## CsBa2Cr2F11 in I4/mmm
r2SCAN+U results
hydrostatic pressure coefficient of the energy gap: -3.1 meV/GPa
calculated volumetric deformation potential of the energy gap: 0.13 eV
calculated direct-gap volume deformation potential a_V: -0.49 eV
d ln μ/d ln V of the magnetic moment μ: 0.03
bulk modulus of elasticity: 40.9 GPa

## CdCrF5 in C2/c
r2SCAN+U results
nearest-neighbour Cr–F distance: 1.88 Å
nearest-neighbour Cd–F distance: 2.15 Å

## La4AlSnO in Cmcm
r2SCAN results
zz component of the Al electric-field-gradient tensor in its principal axis system: -0.76 ×10²¹ V/m²
EFG asymmetry parameter η at the Al site: 0.70
unsigned quadrupole coupling constant (QCC) of Al: 2.71 MHz
highest NQR transition frequency for Al: 0.754 MHz
zz component of the Sn electric-field-gradient tensor in its principal axis system: -5.69 ×10²¹ V/m²
EFG asymmetry parameter η at the Sn site: 0.80

## SrAu6Ge4 in I-42m
r2SCAN results
spectral extent of optical hyperbolicity: 0.00 eV
absorptive part ε_2 of the interband dielectric function averaged from 800 to 2500 nm: 62

## Zr6RuSb2 in P-62m
r2SCAN results
E_form: -0.66 eV atom⁻¹

## 2H-molybdenum(IV) telluride
r2SCAN+rVV10 results
zz component of the Mo electric-field-gradient tensor in its principal axis system: -7.16 ×10²¹ V/m²
EFG asymmetry parameter η at the Mo site: 0.00
unsigned quadrupole coupling constant (QCC) of Mo: 3.81 MHz
highest NQR transition frequency for Mo: 1.14 MHz
zz component of the Te electric-field-gradient tensor in its principal axis system: -19.5 ×10²¹ V/m²
EFG asymmetry parameter η at the Te site: 0.00

## GdTiGe in I4/mmm
r2SCAN results
Gd 5d electron count per atom (filled states): 2.2
centre of gravity of the occupied Gd 5d states with respect to the Fermi energy: -1.82 eV
Gd 4f electron count per atom (filled states): 7.0
centre of gravity of the occupied Gd 4f states with respect to the Fermi energy: -5.13 eV
Ti 3d electron count per atom (filled states): 2.8
centre of gravity of the occupied Ti 3d states with respect to the Fermi energy: -1.44 eV

## FrAuS2 in Cmcm
r2SCAN+rVV10 results
nearest-neighbour Au–S distance: 2.35 Å
nearest-neighbour Fr–S distance: 3.54 Å

## SrMg2Ga4Al in R-3m
r2SCAN results
lightness (L*): 90
colour parameter a*: -1
CIE 1976 b* coordinate: 0.00
colour coordinate C* (CIELAB): 1

## Y6PtZn5 in Cmmm
r2SCAN results
bandgap calculated with spin–orbit coupling (SOC): 0.00 eV

## Ca3Au3Ga8 in C2/m
r2SCAN results
ρλ along the worst axis: 27.8 ×10⁻¹⁶ Ω m²

## YAu2Te3 in C2/m
r2SCAN+rVV10 results
Y 4d electron count per atom (filled states): 2.1
Au 5d electron count per atom (filled states): 9.7
centre of gravity of the occupied Au 5d states with respect to the Fermi energy: -4.12 eV
Te 5s electron count per atom (filled states): 1.8
centre of gravity of the occupied Te 5s states with respect to the Fermi energy: -11.10 eV
Te 5p electron count per atom (filled states): 4.4